r²SCAN+rVV10 predicts that bilayer NbS3 has a normal stiffness Kn of 60.0 GPa/nm, an interfacial shear stiffness of 18.9 GPa/nm and a vdW gap between facing atomic planes of 2.86 Å. r²SCAN+rVV10 gives P21/c SrBiO3(10-1) on F-43m ZnTe(110) an interfacial work of separation of 1.18 J/m2, a shortest nearest-neighbor distance across the interface of 1.88 Å and an interface dipole of -0.799 eV. r²SCAN+rVV10 gives tetragonal AgAlS₂(101) grown on orthorhombic CsPbBr₃(010) an interfacial work of separation of 0.619 J/m2, a shortest nearest-neighbor distance across the interface of 2.36 Å and an interface dipole of 0.773 eV. r²SCAN+rVV10 predicts that Bi₃CuTi₂Zr₃ (P6₃/mcm) has a modulus of rigidity of 69 GPa and an E of 171 GPa. r²SCAN+rVV10 with HSE06 band edges gives orthorhombic Cu₂CdGeS₄(010) covered by hexagonal Ti(101̄0) (remark: this method failed a lab check: a barrier's change between two metals on one substrate) an n-type Schottky barrier height of 0.977 eV and a p-type Schottky barrier height of 0.721 eV. r²SCAN+rVV10 predicts that germanium(IV) fluoride (I4̄3m) has a density ρ of 3.38 g/cm^3, an energy relative to the most stable decomposition products of 36 meV atom⁻¹ and an E_coh per atom of 4.03 eV atom⁻¹. Experiment gives it a density of 3.148 g/cm³ (solid). r2SCAN gives NaLa2(CO3)3F (P-6m2) a calculated VBM–CBM gap of 4.27 eV. r²SCAN+rVV10 with HSE06 band edges predicts that P63mc ZnO(0001)A on Cmc21 Ag2GeS3(010) has a barrier height for holes going from ZnO to Ag₂GeS₃ of -1.47 eV and a barrier height for electrons going from Ag₂GeS₃ to ZnO of -0.571 eV. r²SCAN+rVV10 predicts that R-3m Bi2Te3(0001) on P-3m1 TiS2(0001) has an interfacial work of separation of 0.263 J/m2, a shortest nearest-neighbor distance across the interface of 3.42 Å and an interface dipole of -0.642 eV. r²SCAN+rVV10 gives rhombohedral Sr₂NBr(0001) grown on hexagonal WSe₂(0001) an interfacial work of separation of 0.175 J/m2, a shortest nearest-neighbor distance across the interface of 3.61 Å and an interface dipole of -0.0659 eV. r²SCAN+rVV10 with HSE06 band edges predicts that a film of cubic NaCl(100) on cubic K₂Pt(110), lattice match 3 has a barrier height for holes going from NaCl to K₂Pt of -3.58 eV and a barrier height for electrons going from K₂Pt to NaCl of 1.28 eV. r²SCAN+rVV10 gives ZrSe2 on WSeTe (remark: unreliable, as it has next to no gap) an interlayer binding energy of 16.2 meV/Å^2, a van der Waals gap of 3.65 Å and an interface dipole of 0.448 eV. r²SCAN+rVV10 with HSE06 band edges predicts that a film of rhombohedral CuAlO₂(011̄2) on hexagonal InGaO₃(112̄0) has a barrier height for holes going from CuAlO₂ to InGaO₃ of 2.19 eV and a barrier height for electrons going from InGaO₃ to CuAlO₂ of 2.39 eV. r²SCAN+rVV10 predicts that the Td-MoTe₂–MoSSe monolayer (Se side down) interface has a work per unit area to rigidly separate the interface of 0.273 J/m2, an equilibrium interlayer distance deq of 3.52 Å, a contact work function of 4.64 eV and a ΔE_vac on adding the sheet of 0.809 eV. HSE06 + spin-orbit coupling gives the In₀.₀₆₂₅Al₀.₄₃₇₅Ga₀.₅N–InₓGa₁₋ₓN (x = 0.0625) heterointerface (substrate: GaN(0001)) (remark: this method failed a lab check: barrier for holes) a barrier height for holes going from In₀.₀₆₂₅Al₀.₄₃₇₅Ga₀.₅N to In₀.₀₆₂₅Ga₀.₉₃₇₅N of -0.375 eV. r2SCAN predicts that a-Hf₀.₇Sc₀.₃O₁.₈₅ on top of GaN (remark: a learned potential made the glass) has a dielectric film density of 7.63 g/cm^3 and an ε∞ of the gate dielectric of 4.12.